{"formula": "BaSrCaFeO5", "sg": "No. 44", "case": "at 4 gigapascals", "xc": "PET-OMat-S (machine-learned potential)", "mean atomic volume [A^3/atom]": 14}